Relaxed structures from a DFT study of interstitial O near the interface of Al2O3 on cation-terminated In0.5Ga0.5As(001)

They can include metastable forms and reference structures, such as a clean host or a free molecule. Learned potentials proposed many of the starting structures, and made any amorphous part.

A periodic cell (Al58As48Ga28H2In28O99, charge -2), relaxed in r2SCAN:
263
Lattice="11.849 0 0 0 11.7451 0 0.4268 0.5867 31.418" pbc="T T T"
In 0.455 0.051 0.012
O 7.736 10.428 0.022
Ga 9.154 3.108 0.092
O 5.129 8.023 0.17
Ga 2.604 3.283 0.26
In 11.633 6.469 0.304
In 6.196 0.055 0.413
In 6.017 6.148 0.4
Ga 3.43 8.847 0.544
Ga 8.977 9.198 0.647
As 7.706 1.785 1.658
As 4.281 4.649 1.686
As 10.321 4.674 1.692
As 1.732 7.529 1.738
As 1.649 1.63 1.816
As 10.493 10.749 1.788
As 7.703 7.479 1.893
As 4.424 10.633 1.892
In 0.087 3.205 3.143
In 6 3.229 3.08
In 0.17 9.141 3.137
Ga 9.049 0.338 3.209
Ga 3.06 6.098 3.242
In 6.049 9.033 3.182
Ga 3.053 0.323 3.313
Ga 9.027 6.051 3.299
As 7.667 10.545 4.644
As 4.489 1.775 4.704
As 10.344 1.809 4.723
As 1.692 4.629 4.696
As 7.585 4.621 4.705
As 4.404 7.625 4.696
As 10.432 7.614 4.659
As 1.718 10.539 4.74
In 6.07 0.249 6.127
In 0.093 0.289 6.136
Ga 3.088 3.208 6.149
In 6.021 6.156 6.131
Ga 9.027 9.077 6.095
Ga 8.962 3.207 6.184
In 0.134 6.145 6.15
Ga 3.074 9.081 6.176
As 1.711 1.745 7.629
As 4.435 4.686 7.634
As 10.352 4.687 7.63
As 7.641 7.629 7.602
As 10.353 10.548 7.619
As 4.446 10.559 7.635
As 7.623 1.725 7.663
As 1.713 7.615 7.656
Ga 3.072 0.278 9.083
Ga 9 0.258 9.096
In 6.029 3.221 9.099
In 11.949 3.21 9.089
Ga 3.076 6.143 9.089
Ga 8.996 6.163 9.07
In 6.034 9.079 9.085
In 11.936 9.081 9.088
As 10.363 1.73 10.582
As 4.425 1.754 10.572
As 1.682 4.711 10.564
As 7.638 4.709 10.564
As 4.445 7.588 10.575
As 10.356 7.599 10.584
As 7.63 10.54 10.577
As 1.681 10.563 10.555
In 6.065 0.314 12.025
Ga 3.045 3.242 11.993
Ga 9.008 3.242 12.011
Ga 3.026 9.054 11.968
Ga 8.975 9.051 12.03
In 11.951 0.264 12.073
In 6.061 6.158 12.076
In 11.954 6.153 12.086
As 4.409 10.521 13.368
As 1.669 1.835 13.488
As 7.645 1.827 13.5
As 4.422 4.673 13.494
As 10.321 10.501 13.507
As 10.37 4.656 13.563
As 7.662 7.604 13.59
As 1.679 7.662 13.559
Ga 3.083 0.289 14.752
Ga 9.004 0.31 14.902
Ga 3.064 6.139 14.939
In 5.998 9.156 14.91
In 5.979 3.212 15.009
In 11.947 3.228 15.114
Ga 9.018 6.082 15.072
In 11.814 9.01 15.072
As 1.607 10.731 16.216
As 4.506 1.492 16.337
As 7.471 10.786 16.323
As 4.5 7.586 16.396
As 10.383 1.598 16.513
As 7.641 4.566 16.541
As 1.781 4.731 16.497
As 10.375 7.459 16.692
Ga 2.889 9.076 17.414
Ga 8.761 9.138 17.528
Ga 3.087 2.934 17.64
In 6.415 6.47 17.82
Ga 8.886 2.844 18.007
In 0.438 0.504 18.055
O 1.513 8.02 18.147
In 6.089 0.422 18.291
In 0.477 6.206 18.301
O 7.38 8.19 18.415
O 1.645 2.146 18.6
O 7.869 1.513 18.922
O 4.358 3.357 18.952
H 9.652 3.742 19.014
O 2.797 10.043 19.088
O 8.756 10.183 19.155
O 3.437 6.065 19.533
O 4.329 0.723 19.583
Al 1.34 8.988 19.594
O 5.725 10.267 19.674
O 0.776 4.659 19.758
Al 4.62 4.857 19.805
O 6.115 5.847 19.815
Al 7.227 9.326 19.789
O 11.482 9.351 19.836
O 11.688 11.777 19.981
Al 1.187 2.987 20.084
Al 4.038 10.81 20.136
Al 10.205 10.676 20.157
O 11.809 6.989 20.468
Al 4.391 2.257 20.588
Al 8.041 1.477 20.748
O 11.48 2.536 20.781
O 6.295 2.195 20.886
O 2.287 8.329 20.936
Al 3.163 6.847 21.025
O 9.598 0.511 21.109
O 2.64 2.976 21.103
Al 0.513 5.548 21.245
O 7.234 8.235 21.218
Al 11.01 8.36 21.347
O 4.807 4.036 21.388
Al 6.248 6.732 21.392
O 8.588 3.11 21.481
O 9.605 9.594 21.473
Al 11.434 0.898 21.659
O 3.208 10.63 21.776
Al 10.319 3.32 21.92
Al 6.734 3.682 21.908
O 7.362 11.895 21.884
O 2.169 5.689 21.98
O 4.613 6.992 22.02
O 4.326 1.179 22.156
O 11.008 4.932 22.208
O 6.99 5.432 22.35
O 1.278 0.957 22.36
Al 2.172 9.269 22.445
Al 3.123 4.134 22.464
O 9.912 7.4 22.473
Al 8.51 8.566 22.55
O 0.359 9.071 22.503
Al 6.008 1.062 22.593
Al 8.988 11.45 22.809
Al 2.88 12.1 22.824
O 10.871 11.455 23.033
O 11.04 2.304 23.189
O 6.543 2.67 23.342
Al 10.354 6.045 23.495
O 1.652 3.779 23.614
O 2.884 8.141 23.627
O 4.225 4.849 23.693
O 8.515 9.948 23.735
Al 1.09 2.084 23.779
O 7.603 7.653 23.846
Al 11.821 10.239 23.803
O 8.848 1.167 23.897
Al 3.857 6.651 23.887
Al 7.439 5.935 24.016
O 1.81 10.41 24.001
O 9.049 5.104 24.187
O 2.825 1.343 24.325
O 6.196 12.159 24.339
O 11.834 6.369 24.406
Al 7.347 1.745 24.59
Al 1.239 5.12 24.762
Al 10.338 1.633 24.86
O 5.212 6.872 24.961
Al 2.407 9.078 25.066
O 12.12 1.426 25.184
O 6.875 4.807 25.229
Al 8.102 8.875 25.182
O 11.046 9.529 25.194
Al 5.097 4.793 25.267
O 2.688 5.945 25.291
O 9.541 7.478 25.53
O 6.33 9.506 25.556
O 10.297 3.304 25.72
Al 8.606 4.079 25.693
Al 11.464 7.771 25.699
Al 6.023 11.213 25.834
Al 3.695 1.559 25.861
O 4.649 3.108 25.931
O 7.853 2.48 26.052
O 1.291 8.316 26.146
O 3.704 9.025 26.179
O 9.732 12.179 26.195
O 1.072 4.329 26.333
Al 5.337 8.168 26.257
O 4.557 11.894 26.505
O 8.671 9.606 26.738
Al 10.304 10.458 26.672
Al 0.738 1.067 26.82
Al 2.717 5.164 27.037
O 4.637 5.381 26.974
O 11.273 6.543 27.03
O 12.051 11.201 26.998
O 2.383 1.57 27.084
Al 11.433 3.667 27.086
Al 9.499 6.571 27.052
O 6.887 7.422 27.094
O 8.908 4.936 27.227
O 6.902 12.017 27.177
Al 8.464 1.152 27.334
Al 2.702 8.243 27.565
Al 4.934 3.706 27.715
O 11.542 2.061 27.845
O 2.097 6.554 28.005
O 4.558 7.77 28.014
Al 5.865 6.276 28.105
Al 7.907 8.658 28.146
O 10.916 9.338 28.132
O 3.153 3.859 28.201
O 6.463 4.515 28.34
Al 5.392 12.233 28.343
Al 0.419 6.196 28.422
O 4.923 2.17 28.468
O 8.946 2.525 28.465
O 9.094 7.312 28.532
O 1.905 9.642 28.521
Al 12.172 10.44 28.555
Al 3.078 2.027 28.73
Al 8.182 4.111 28.714
O 11.817 4.498 28.672
O 6.512 9.643 28.806
O 9.143 11.89 28.759
O 3.688 11.989 29.075
Al 10.432 1.384 29.167
Al 10.241 8.354 29.503
O 8.766 9.368 29.623
Al 7.868 10.889 29.648
O 6.174 6.891 29.745
O 11.673 7.154 29.697
Al 5.404 8.538 29.675
Al 2.893 10.593 29.661
O 11.695 11.77 29.655
O 6.478 12.075 29.785
O 1.741 2.154 29.907
Al 0.604 3.504 30.022
O 3.872 9.267 30.074
O 8.568 4.593 30.335
O 10.912 2.606 30.555
H 4.119 3.345 30.697
O 1.443 4.654 31.072
O 10.659 8.7 31.247
O 2.18 10.802 31.224

A periodic cell (Al58As48Ga28H2In28O99, charge -2), relaxed in HSE06:
263
Lattice="11.849 0 0 0 11.7451 0 0.4268 0.5867 31.418" pbc="T T T"
In 0.521 0.035 0.048
Ga 9.182 3.135 0.085
O 7.893 10.577 0.117
Ga 2.641 3.26 0.278
In 11.426 6.645 0.318
In 6.18 0.09 0.45
In 5.794 6.342 0.46
Ga 3.229 8.976 0.769
Ga 9.021 9.3 0.869
O 4.721 7.941 1.246
As 7.704 1.823 1.663
As 4.237 4.644 1.705
As 10.302 4.711 1.687
As 1.534 7.552 1.813
As 1.604 1.669 1.851
As 7.693 7.5 1.881
As 4.354 10.829 1.941
As 10.563 10.822 1.916
In 5.769 8.879 2.969
In 5.978 3.249 3.082
In 11.881 3.238 3.161
Ga 2.975 6.11 3.23
Ga 8.973 0.346 3.275
Ga 8.981 6.05 3.304
In 0.106 9.149 3.308
Ga 3.013 0.451 3.402
As 7.526 10.477 4.55
As 10.297 1.84 4.742
As 1.632 4.643 4.72
As 7.533 4.646 4.723
As 4.304 7.616 4.732
As 10.339 7.616 4.725
As 4.479 1.852 4.771
As 1.706 10.592 4.796
In 6.06 0.234 6.096
In 5.968 6.189 6.14
Ga 8.918 9.132 6.084
In 11.897 0.326 6.163
Ga 8.918 3.232 6.207
Ga 3.045 3.258 6.193
In 0.084 6.157 6.176
Ga 3.039 9.108 6.223
As 7.586 7.652 7.618
As 10.301 10.566 7.615
As 7.575 1.729 7.662
As 1.671 1.771 7.655
As 4.405 4.721 7.666
As 10.314 4.702 7.658
As 1.661 7.633 7.678
As 4.433 10.587 7.651
Ga 3.043 0.295 9.092
Ga 8.966 0.278 9.098
In 5.994 3.229 9.101
In 11.914 3.229 9.11
Ga 3.038 6.171 9.112
Ga 8.952 6.186 9.079
In 5.997 9.098 9.105
In 11.885 9.107 9.089
As 10.338 1.739 10.594
As 4.402 1.764 10.582
As 1.651 4.724 10.581
As 7.602 4.715 10.57
As 4.42 7.607 10.595
As 10.328 7.614 10.591
As 1.645 10.573 10.559
As 7.603 10.554 10.588
In 6.042 0.326 12.028
Ga 3.022 3.25 12
Ga 8.983 3.252 12.014
Ga 2.996 9.069 11.977
Ga 8.952 9.065 12.036
In 11.93 0.277 12.075
In 6.037 6.167 12.078
In 11.928 6.172 12.087
As 4.394 10.533 13.373
As 1.649 1.836 13.497
As 7.624 1.83 13.504
As 4.41 4.676 13.497
As 10.311 10.509 13.512
As 10.358 4.665 13.559
As 7.645 7.606 13.59
As 1.659 7.666 13.566
Ga 3.071 0.295 14.765
Ga 8.992 0.316 14.903
Ga 3.052 6.139 14.94
In 5.987 9.162 14.896
In 5.968 3.218 15.005
In 11.934 3.241 15.104
Ga 9.012 6.086 15.072
In 11.807 9.021 15.067
As 1.599 10.727 16.228
As 4.516 1.494 16.341
As 7.465 10.774 16.32
As 4.509 7.58 16.38
As 10.379 1.615 16.507
As 7.631 4.565 16.536
As 1.776 4.717 16.5
As 10.392 7.453 16.68
Ga 2.905 9.067 17.402
Ga 8.768 9.117 17.506
Ga 3.092 2.924 17.652
In 6.408 6.46 17.817
In 0.423 0.517 18.035
Ga 8.872 2.845 18.01
O 1.542 8.003 18.145
In 6.103 0.408 18.278
In 0.498 6.198 18.3
O 7.385 8.172 18.391
O 1.655 2.124 18.607
O 7.866 1.502 18.924
O 4.36 3.34 18.969
H 9.633 3.746 19.025
O 2.845 10.019 19.084
O 8.781 10.157 19.131
O 3.44 6.037 19.548
O 4.367 0.706 19.59
Al 1.387 8.98 19.582
O 5.757 10.257 19.674
O 0.788 4.626 19.752
Al 4.624 4.836 19.822
O 6.11 5.832 19.806
Al 7.247 9.302 19.763
O 11.539 9.335 19.835
O 11.687 11.761 19.953
Al 1.209 2.962 20.092
Al 10.229 10.639 20.14
Al 4.074 10.793 20.136
O 11.822 6.948 20.445
Al 4.417 2.24 20.596
Al 8.054 1.464 20.746
O 11.506 2.504 20.794
O 6.316 2.194 20.893
O 2.306 8.308 20.932
Al 3.172 6.821 21.035
O 9.61 0.479 21.103
O 2.656 2.95 21.116
Al 0.529 5.516 21.232
O 7.248 8.203 21.185
Al 11.045 8.325 21.32
O 4.814 4.017 21.404
Al 6.255 6.709 21.383
O 9.636 9.522 21.412
O 8.617 3.082 21.489
Al 11.46 0.859 21.64
O 3.227 10.611 21.773
Al 10.345 3.283 21.927
Al 6.756 3.658 21.915
O 7.387 11.904 21.897
O 2.174 5.665 21.988
O 4.624 6.962 22.022
O 4.358 1.156 22.161
O 11.033 4.898 22.206
O 7.007 5.407 22.333
O 1.3 0.933 22.365
Al 2.184 9.25 22.434
Al 3.136 4.112 22.47
O 9.946 7.364 22.457
Al 8.541 8.528 22.491
O 0.374 9.028 22.499
Al 6.035 1.051 22.615
Al 9.009 11.462 22.799
Al 2.909 12.084 22.819
O 10.894 11.42 22.997
O 11.067 2.289 23.21
O 6.578 2.652 23.352
Al 10.375 6.01 23.476
O 1.675 3.752 23.63
O 2.88 8.109 23.615
O 4.222 4.825 23.712
O 8.554 9.924 23.659
Al 1.118 2.057 23.782
O 7.622 7.631 23.793
Al 11.826 10.204 23.779
O 8.892 1.142 23.926
Al 3.852 6.62 23.89
Al 7.456 5.917 23.993
O 1.808 10.378 23.983
O 9.064 5.093 24.18
O 2.862 1.298 24.336
O 11.83 6.331 24.43
O 6.242 12.147 24.356
Al 7.385 1.731 24.6
Al 1.26 5.095 24.776
Al 10.376 1.651 24.879
O 5.203 6.854 24.955
Al 2.401 9.057 25.037
Al 8.13 8.883 25.092
O 12.153 1.418 25.197
O 6.885 4.813 25.219
O 11.066 9.521 25.196
Al 5.104 4.779 25.285
O 2.693 5.935 25.317
O 9.52 7.491 25.509
O 6.356 9.473 25.456
O 10.329 3.324 25.746
Al 8.631 4.101 25.696
Al 11.441 7.742 25.68
Al 3.761 1.509 25.87
O 4.69 3.075 25.943
Al 6.112 11.177 25.855
O 7.906 2.499 26.036
O 1.277 8.3 26.131
Al 5.316 8.181 26.197
O 3.684 9.022 26.155
O 9.809 12.2 26.225
O 1.098 4.304 26.343
O 4.641 11.853 26.513
O 8.664 9.658 26.64
Al 10.339 10.47 26.665
Al 0.799 1.035 26.818
O 4.638 5.333 26.997
O 12.134 11.162 27.021
O 2.449 1.506 27.089
Al 11.471 3.654 27.101
Al 2.699 5.12 27.082
Al 9.447 6.629 27.053
O 11.219 6.583 27.059
O 6.761 7.413 27.116
O 8.864 4.994 27.219
O 7.006 12.042 27.162
Al 8.54 1.209 27.328
Al 2.596 8.175 27.49
Al 4.952 3.646 27.733
O 11.627 2.053 27.846
O 2.003 6.51 28.012
O 4.351 7.67 27.962
Al 7.741 8.809 27.998
Al 5.822 6.242 28.141
O 3.183 3.799 28.22
O 10.848 9.444 28.188
O 6.15 9.696 28.297
Al 5.464 12.11 28.333
O 9.002 2.583 28.431
O 6.448 4.529 28.42
O 4.976 2.084 28.462
Al 12.178 6.213 28.477
O 8.959 7.447 28.46
O 1.952 9.546 28.612
Al 12.217 10.427 28.598
Al 3.137 1.945 28.743
Al 8.204 4.139 28.711
O 11.823 4.49 28.682
O 9.276 11.99 28.792
O 3.746 11.899 29.086
Al 10.564 1.43 29.188
Al 5.207 8.58 29.226
Al 10.047 8.46 29.471
O 8.464 9.469 29.505
O 11.501 7.196 29.704
Al 2.994 10.5 29.717
O 11.78 11.773 29.689
O 6.005 7.089 29.776
Al 8.108 11.127 29.78
O 6.555 11.994 29.81
O 1.788 2.103 29.907
Al 0.681 3.489 30.015
O 8.635 4.616 30.305
O 4.13 9.329 30.321
O 10.969 2.623 30.561
H 4.163 3.234 30.757
O 1.514 4.62 31.047
O 10.491 8.844 31.174
O 2.201 10.734 31.237

A periodic cell (Al58As48Ga28H2In28O99, charge +1, net moment 1 μB), relaxed in HSE06:
263
Lattice="11.849 0 0 0 11.7451 0 0.4268 0.5867 31.418" pbc="T T T"
Ga 9.101 3.126 0.087
O 7.96 10.663 0.073
Ga 2.613 3.247 0.181
In 11.394 6.663 0.275
In 6.194 0.073 0.435
O 7.417 6.839 0.596
Ga 2.937 9.171 0.815
Ga 9.14 9.46 0.814
As 4.359 4.643 1.564
As 7.678 1.82 1.685
As 10.255 4.745 1.652
As 1.564 7.485 1.813
As 1.655 1.663 1.869
As 7.817 7.724 2.027
As 4.448 10.659 1.963
As 10.682 10.889 1.987
In 0.054 3.286 3.132
In 5.986 3.272 3.131
Ga 3.127 6.112 3.189
Ga 9.061 0.441 3.286
Ga 3.05 0.353 3.402
Ga 9.03 6.09 3.378
In 0.171 9.119 3.361
In 6 9.105 3.36
As 1.735 4.655 4.644
As 4.504 1.805 4.737
As 7.568 4.659 4.737
As 4.386 7.611 4.737
As 7.707 10.592 4.687
As 10.372 1.894 4.758
As 10.415 7.612 4.779
As 1.745 10.574 4.827
In 0.095 0.343 6.192
In 6.085 0.291 6.187
Ga 3.084 3.234 6.178
Ga 8.973 3.261 6.236
In 0.195 6.14 6.193
In 6.023 6.173 6.202
Ga 9.023 9.109 6.195
Ga 3.087 9.105 6.26
As 7.628 7.657 7.644
As 10.373 10.585 7.649
As 1.717 1.782 7.653
As 7.638 1.766 7.685
As 4.434 4.695 7.656
As 10.383 4.715 7.652
As 1.727 7.629 7.691
As 4.484 10.575 7.664
Ga 3.083 0.302 9.109
Ga 9.009 0.287 9.135
In 6.031 3.24 9.138
In 11.956 3.23 9.138
Ga 3.09 6.157 9.134
Ga 9.014 6.189 9.1
In 11.943 9.104 9.127
In 6.041 9.101 9.154
As 10.377 1.744 10.601
As 4.439 1.763 10.584
As 1.69 4.728 10.584
As 7.647 4.729 10.566
As 4.461 7.595 10.599
As 10.372 7.615 10.596
As 1.694 10.582 10.561
As 7.642 10.567 10.596
Ga 3.053 3.25 12.014
Ga 9.011 3.257 12.027
Ga 3.031 9.064 11.987
Ga 8.986 9.067 12.049
In 6.071 0.327 12.052
In 11.964 0.275 12.095
In 6.077 6.164 12.101
In 11.963 6.169 12.108
As 4.419 10.529 13.368
As 1.675 1.843 13.496
As 7.646 1.84 13.501
As 4.439 4.676 13.495
As 10.34 10.51 13.509
As 10.381 4.667 13.554
As 7.672 7.615 13.59
As 1.685 7.674 13.561
Ga 3.091 0.292 14.762
Ga 9.006 0.315 14.898
Ga 3.072 6.142 14.939
In 6.002 9.161 14.907
In 5.984 3.216 15.019
In 11.944 3.241 15.112
Ga 9.037 6.09 15.073
In 11.826 9.02 15.077
As 1.619 10.726 16.218
As 4.521 1.493 16.336
As 7.473 10.784 16.309
As 4.515 7.582 16.38
As 10.381 1.612 16.494
As 7.656 4.568 16.525
As 1.779 4.73 16.486
As 10.402 7.458 16.678
Ga 2.908 9.067 17.412
Ga 8.768 9.122 17.498
Ga 3.076 2.924 17.628
In 6.424 6.458 17.798
In 0.422 0.509 18.015
Ga 8.876 2.836 18.009
O 1.529 8.021 18.144
In 6.096 0.404 18.281
In 0.51 6.205 18.304
O 7.385 8.176 18.379
O 1.623 2.14 18.571
O 7.853 1.508 18.92
O 4.342 3.346 18.939
H 9.64 3.733 19.022
O 2.833 10.028 19.085
O 8.763 10.17 19.114
O 3.373 6.029 19.51
O 4.354 0.712 19.585
Al 1.368 8.999 19.583
O 0.734 4.635 19.749
Al 7.234 9.308 19.749
O 5.748 10.271 19.658
Al 4.582 4.85 19.787
O 6.069 5.845 19.778
O 11.52 9.349 19.833
O 11.661 11.775 19.931
Al 1.167 2.969 20.059
Al 10.207 10.647 20.121
Al 4.061 10.801 20.136
O 11.804 6.965 20.451
Al 4.394 2.258 20.563
Al 8.035 1.483 20.741
O 11.484 2.508 20.8
O 6.294 2.212 20.89
O 2.281 8.327 20.937
Al 3.111 6.82 20.994
O 9.594 0.495 21.106
O 2.617 2.94 21.074
Al 0.474 5.521 21.233
O 7.21 8.217 21.18
Al 6.214 6.72 21.348
Al 11.025 8.345 21.321
O 4.772 4.029 21.366
O 9.609 9.543 21.399
O 8.589 3.103 21.485
Al 11.441 0.853 21.617
O 3.213 10.625 21.786
Al 10.317 3.288 21.921
Al 6.73 3.694 21.894
O 7.366 11.936 21.907
O 2.135 5.665 21.983
O 4.569 6.931 21.975
O 4.327 1.203 22.152
O 10.98 4.91 22.217
O 6.948 5.442 22.339
O 1.269 0.927 22.364
Al 3.084 4.087 22.419
O 9.914 7.391 22.451
Al 8.513 8.553 22.477
O 0.353 9.048 22.508
Al 2.17 9.256 22.453
Al 6.008 1.1 22.586
Al 8.998 11.491 22.788
Al 2.894 12.116 22.789
O 10.881 11.443 23.017
O 11.034 2.313 23.223
O 6.542 2.702 23.343
Al 10.298 6.031 23.47
O 1.626 3.745 23.593
O 2.89 8.094 23.609
O 4.167 4.756 23.682
O 8.564 9.96 23.65
Al 1.063 2.057 23.768
Al 3.821 6.562 23.788
O 7.615 7.685 23.811
Al 11.816 10.215 23.798
O 8.854 1.169 23.928
Al 7.301 5.984 24.023
O 1.796 10.324 24.047
O 8.97 5.173 24.218
O 2.815 1.277 24.335
O 6.187 0.466 24.359
O 11.765 6.352 24.43
Al 7.351 1.776 24.578
Al 1.203 5.106 24.708
O 5.283 6.807 24.732
Al 10.336 1.666 24.863
Al 8.183 8.933 25.076
Al 2.404 8.973 25.065
O 12.111 1.452 25.213
Al 5.053 4.651 25.217
O 6.816 4.783 25.226
O 2.643 5.939 25.247
O 11.035 9.544 25.223
O 6.363 9.544 25.379
O 9.479 7.553 25.534
Al 8.557 4.131 25.678
Al 11.408 7.76 25.686
O 10.251 3.342 25.754
Al 6.088 11.225 25.828
Al 3.707 1.454 25.855
O 4.639 3.018 25.941
Al 5.394 8.166 25.878
O 7.844 2.511 26.051
O 1.254 8.303 26.188
O 3.728 8.781 26.18
O 9.771 12.227 26.232
O 1.045 4.304 26.29
O 4.594 11.81 26.527
O 8.601 9.689 26.673
Al 10.295 10.49 26.682
Al 0.748 1.042 26.818
O 4.538 5.336 26.886
Al 2.617 5.106 27.007
Al 9.376 6.646 27.038
O 11.139 6.577 27.046
O 2.407 1.471 27.1
Al 11.43 3.663 27.057
O 6.578 7.466 27.052
O 12.089 11.177 27.061
O 8.751 5.019 27.23
O 6.959 12.035 27.191
Al 8.485 1.239 27.31
Al 2.588 8.095 27.554
Al 4.863 3.643 27.698
O 11.585 2.078 27.861
O 1.909 6.45 27.979
Al 7.637 8.825 28.01
Al 5.6 6.308 28.06
O 3.112 3.796 28.189
O 10.82 9.439 28.206
O 4.155 7.566 28.329
Al 5.427 12.102 28.332
O 6.294 4.569 28.424
Al 12.096 6.213 28.445
O 8.854 7.454 28.448
O 6.069 9.676 28.449
O 4.922 2.085 28.459
O 8.886 2.618 28.491
Al 12.193 10.418 28.615
Al 3.096 1.937 28.719
Al 8.037 4.151 28.655
O 11.744 4.496 28.659
O 1.942 9.525 28.669
O 9.246 12.015 28.759
O 3.726 11.888 29.12
Al 10.509 1.446 29.172
Al 5.185 8.513 29.393
Al 9.968 8.47 29.455
O 8.437 9.494 29.5
O 6.095 7.008 29.691
O 11.391 7.158 29.697
Al 3.035 10.453 29.718
Al 8.081 11.149 29.736
O 11.726 11.787 29.714
O 6.532 12.026 29.823
O 1.748 2.13 29.913
Al 0.624 3.521 29.969
O 8.278 4.608 30.394
O 10.883 2.68 30.547
O 4.168 9.342 30.548
H 4.157 3.235 30.688
O 1.469 4.609 31.046
O 10.505 8.896 31.158
O 2.168 10.793 31.217
In 6.746 5.895 31.268
In 0.928 0.708 31.399
